First-principles data

r2SCAN-L predicts that the neutral sulfur self-interstitial in rhombohedral ZnSc$_3$Ca$_3$S$_8$ [R-3m] (60-atom simulation cell) has a density of electronic states g(E) within roughly 0.4 eV on either side of the Fermi level of 0.264 states/eV per atom.
r2SCAN meta-GGA gives a vanadium substitutional on copper in auricupride (Cu$_3$Au) (on 1 of 24 sublattice sites) a substitution energy E$_{sub}$ of 0.49 eV.
HSE06 hybrid DFT gives Mn substituting for Al in NiAs-type AlAs [P63/mmc] (1 in 18) (remark: doubtful) a density of electronic states g(E) within roughly 0.4 eV on either side of the Fermi level of 0.156 states/eV per atom.
r2SCAN+rVV10 predicts that the monoclinic Cu$_2$AgCa$_2$ (100) surface [C2/c] (t$_{film}$ = 14.2 Å) has a density of electronic states g(E) within roughly 0.2 eV on either side of the Fermi level of 0.457 states/eV per atom.